crystal	space group	case	functional	result
Ca2PdAu3In2	P3m1	at 2 GPa	HSE06	cell volume per atom 21.5 Å3/atom
RuNi6Cu	No. 123	-	r²SCAN+rVV10	formation energy 0.06 eV atom⁻¹
C14H16Cu2N8S4	No. 2	at 2 GPa	MN15	net magnetic moment μ 0.05 Bohr magnetons per atom
LiYBr4	No. 10	+2% uniaxial strain along [010], other dimensions held	TASK	computed lowest direct bandgap 4.697 eV